Simulation summary

DFT (r2SCAN) predicts that interstitial F at the metastable form of the coincidence interface of C54 TiSi2(001) with N-terminated TiN(111) (1 solute per 1.38 nm², 7:19 surface-cell coincidence, twist 4.2°, TiN strain -3.1% and -3.6%, axes set so that a < b < c) (remark: not checked against measurements; an idealized interface, with no sites tried inside the TiN; the clean interface may be only metastable; the fracture surfaces are metastable; the host has moments that may be an artifact; the conductor would break within itself first) has a free surface segregation energy, bulk TiSi2 interstitial site → TiSi2 fracture surface (negative when surface-bound) of -5.86 eV.